DFT results

Crystal  Case  Theory  HOMO eigenvalue [eV]  E_LUMO (possibly a diffuse state) [eV]  Continuum-model energy of solvation [kJ/mol]  Molecular dipole moment [D]
[Mg(SO4)(H2O)5](aq)  octahedral, singlet, ligand bound by 1 sulfuryl O; ligand, in any protonation state: sulfate  ωB97M-V/SMD//B3LYP-D4 with no outer waters  -9.815  0.484  -356.3  28.91